Simulation summary

crystal	symmetry	system	measured	functional	remark	result
Pd5Zn3	Cmmm	biaxially strained by +1.5% in the (010) plane	-	OFR2	-	density of states within about 0.2 eV of the Fermi level 0.369 states/eV per atom
SbFeO3	R3c	-	-	AM05	not the ground state	density of states within about 0.2 eV of the Fermi level 0.409 states/eV per atom; spin polarisation near the Fermi level -47.33 %; largest spin moment on one atom 3.632 μB
UPAs	P4/nmm	-	-	WC	-	density of states within about 0.2 eV of the Fermi level 1.482 states/eV per atom; spin polarisation near the Fermi level 68.20 %; largest spin moment on one atom 1.189 μB
IrCu3Al6	P3m1	-	-	PBEsol	-	density of states within about 0.2 eV of the Fermi level 0.183 states/eV per atom
MgPd5Hg2	I4/mmm	-	-	LDA (VWN)	-	density of states within about 0.2 eV of the Fermi level 0.194 states/eV per atom
VPtSe3Te	Cm	-	-	rev-vdW-DF2	-	density of states within about 0.2 eV of the Fermi level 0.490 states/eV per atom; spin polarisation near the Fermi level 51.43 %; largest spin moment on one atom 0.975 μB
A15 tungsten	-	-	-	r2SCAN	-	density of states within about 0.2 eV of the Fermi level 0.285 states/eV per atom
Ta2TiMoSi4	Pmm2	uniaxial strain ∥ [010]: -0.5%	-	PBEsol	-	density of states within about 0.2 eV of the Fermi level 0.422 states/eV per atom; energy relative to the unstrained cell 0.209 meV/atom; uniaxial stress, positive in tension -0.952 GPa
B2 CoGa	-	biaxially strained by +1.5% in the (111) plane	-	WC	-	density of states within about 0.2 eV of the Fermi level 0.733 states/eV per atom; mean Fermi velocity 2.574 10⁵ m/s
Hf4NbN4	I4/m	-	-	LDA	-	density of states within about 0.2 eV of the Fermi level 0.338 states/eV per atom
TaCoGe2	P4/nmm	keeping the HfCoGe2 lattice	-	LDA	-	density of states within about 0.2 eV of the Fermi level 0.607 states/eV per atom
Lu4CO3	Cmmm	biaxially strained by -3% in the (001) plane	-	r2SCAN	-	density of states within about 0.2 eV of the Fermi level 0.236 states/eV per atom; mean in-plane stress, positive in tension -11.73 GPa
In2GaS	Cmcm	-	-	r2SCAN+SOC	-	density of states within about 0.2 eV of the Fermi level 0.352 states/eV per atom
MnBiO3	Pm-3m	-	MnBiO3 (monoclinic perovskite, C2): ordered moment = 3.2 μB (for Mn, 20 K, neutron powder diffraction)	HSE06	-	density of states within about 0.2 eV of the Fermi level 0.113 states/eV per atom; spin polarisation near the Fermi level 62.19 %; largest spin moment on one atom 3.554 μB
Ti2Rh	I4/mmm	-	-	LDA	-	density of states within about 0.2 eV of the Fermi level 0.499 states/eV per atom; mean Fermi velocity 3.971 10⁵ m/s
ordered Ta0.25Nb0.75B	Pm-3m	-	-	WC	-	density of states within about 0.2 eV of the Fermi level 0.218 states/eV per atom
Y2NiPdSi	Imm2	-	-	r2SCAN	-	density of states within about 0.2 eV of the Fermi level 0.687 states/eV per atom
WAu5	P-62m	-	-	PBEsol	-	density of states within about 0.2 eV of the Fermi level 0.588 states/eV per atom
A15 V3Au	Pm-3n	+2% uniaxial strain along [110]	-	r2SCAN	-	density of states within about 0.2 eV of the Fermi level 1.590 states/eV per atom; energy relative to the unstrained cell 2.971 meV/atom; uniaxial stress, positive in tension 3.498 GPa
Ti4AlSiC2	P-6m2	-	-	MS-PBEl	-	density of states within about 0.2 eV of the Fermi level 0.373 states/eV per atom
TaMnCu6	P4/mmm	-	-	PBEsol	-	density of states within about 0.2 eV of the Fermi level 0.513 states/eV per atom; spin polarisation near the Fermi level -12.44 %; largest spin moment on one atom 3.293 μB; orbital moment of the most magnetic element 0.003 μB
TiAuB	P-3m1	-	-	TPSS	-	density of states within about 0.2 eV of the Fermi level 0.418 states/eV per atom
L12 NbRu3	-	uniaxial strain ∥ [110]: +1.2%	-	r2SCAN	-	density of states within about 0.2 eV of the Fermi level 1.081 states/eV per atom; mean Fermi velocity 4.940 10⁵ m/s; uniaxial stress, positive in tension 3.843 GPa
TiNbZn4	F-43m	biaxially strained by -1.5% in the (001) plane	-	r2SCAN	-	density of states within about 0.2 eV of the Fermi level 0.986 states/eV per atom; energy relative to the unstrained cell 6.164 meV/atom; mean in-plane stress, positive in tension -4.269 GPa
Co5Ge	P-3m1	-	-	r2SCAN	-	density of states within about 0.2 eV of the Fermi level 0.892 states/eV per atom; spin polarisation near the Fermi level -66.55 %; largest spin moment on one atom 2.074 μB
lithium thioantimonate (Li3SbS4)	I4/mmm	external pressure of 6 GPa	-	PBEsol	-	density of states within about 0.2 eV of the Fermi level 0.474 states/eV per atom
Au5Zn4Ge	P4/mmm	external pressure of 8 GPa	-	HISS	-	density of states within about 0.2 eV of the Fermi level 0.180 states/eV per atom
HgGaSSe	P63mc	keeping the InGaSSe lattice	-	vdW-DF-cx	-	density of states within about 0.2 eV of the Fermi level 0.608 states/eV per atom
Cd2LaRh	Cmcm	+3% uniaxial strain along [010]	-	r2SCAN	-	density of states within about 0.2 eV of the Fermi level 0.535 states/eV per atom; energy relative to the unstrained cell 6.308 meV/atom; uniaxial stress, positive in tension 2.993 GPa
CdSc2CSn	P4/mmm	-	-	r2SCAN	-	density of states within about 0.2 eV of the Fermi level 0.232 states/eV per atom; shear modulus (Hill average) 64.35 GPa; Young's modulus (Hill average) 158.3 GPa; elastic constant C11 199.6 GPa; elastic constant C12 45.13 GPa; elastic constant C13 55.03 GPa
Cs3OsS4	I4/mmm	-	-	LDA	-	density of states within about 0.2 eV of the Fermi level 0.896 states/eV per atom; largest spin moment on one atom 0.000 μB
Cu5SnSi	P4/mmm	-3% uniaxial strain along [110]	-	PBEsol+D3	-	density of states within about 0.2 eV of the Fermi level 0.286 states/eV per atom